Within rev-vdW-DF2, the reaction Al(CH₃)₂ClI(a) + Cu(a) → Al(CH₃)ClI(a) + Cu(CH₃)(a) on Al/Cu-terminated (101) θ-CuAl₂ is found to have a Al-C distance in the transition state (breaking bond) of 2.56 Å, a C-Cu distance in the transition state (forming bond) of 2.03 Å, a magnitude of the transition state's imaginary frequency (rigid slab) of 113 cm-1, a net Bader charge on the adsorbate in the transition state of -1.33 e and a zero-point correction to the forward barrier of -0.02 eV.

the reaction AlH(CH3)2* → AlH(CH3)* + CH3* on Al-terminated Al3Ti(110) precovered with 17.1 Al per nm² (1.4 nm² cell) was studied in rev-vdW-DF2 (remark: the barrier may be too high, as the path starts above the reactants' lowest state), where its Al-C distance in the transition state (breaking bond) equals 2.46 Å, its magnitude of the transition state's imaginary frequency (rigid slab) equals 95 cm-1, its net Bader charge on the adsorbate in the transition state equals -0.89 e and its zero-point correction to the forward barrier equals -0.03 eV.